DFT results

[PET-OMat-S+D3(BJ) (machine-learned potential)] Mg₂Hg₄S₂Te₃Se (space group P1): bulk modulus = 44 GPa
[PET-OMAD-S (machine-learned potential)] ordered In₁.₂₅Ga₀.₂₅Al₀.₅NP (space group Pm): bulk modulus = 95 GPa
[r2SCAN meta-GGA] SrCd₆Ag₄ intermetallic (space group P6̄m2): bulk modulus = 62 GPa
[MACE-MPA-0 (machine-learned potential)] In3Ga2P4Sb (space group Cm): bulk modulus = 65 GPa
[PET-OMat-S (machine-learned potential)] yttrium iridium germanide (YIr₄Ge₆) (space group I4̄2m): bulk modulus = 146 GPa
[HSE06 hybrid DFT] NbVAu intermetallic (space group Cmmm): bulk modulus = 192 GPa
[DFT (PBEsol)] V4Au2CN (space group P-3m1): bulk modulus = 220 GPa
[MACE-MPA-0 (machine-learned potential)] SrPd₄Ag intermetallic (space group F4̄3m): bulk modulus = 82 GPa
[DFT (PBEsol)] TiMnRuAl intermetallic (space group F4̄3m): bulk modulus = 194 GPa
[MACE-MPA-0 (machine-learned potential)] ordered Hf₀.₅Zr₁.₅Ti₂Al₃ (space group Imm2): bulk modulus = 100 GPa
[MACE-MPA-0 (machine-learned potential)] Zr₆C₃O₂ (space group C2/m): bulk modulus = 181 GPa
[MACE-MPA-0 (machine-learned potential)] K2O6ICl (space group Pm): bulk modulus = 16 GPa
[DFT (PBEsol)] CsLiCu2Br4 (space group I222): bulk modulus = 10 GPa
[MACE-MPA-0+D3(BJ) (machine-learned potential)] BiSb₃P₄S₄ (space group P1) (remark: doubtful: it relaxed to a cell whose proportions differ from the given one's by over 8%): bulk modulus = 23 GPa
[SevenNet-0 (machine-learned potential)] TiV₃Pd₈ intermetallic (space group C2/m): bulk modulus = 168 GPa
[PET-OMat-S (machine-learned potential)] Y4CoNi2Ga (space group Pmm2): bulk modulus = 71 GPa